## tetragonal Sc₅Sb₄Se in I4/m
PET-OMat-S (machine-learned potential) results
remark: without LO-TO splitting
ω_max(Γ): 220 cm-1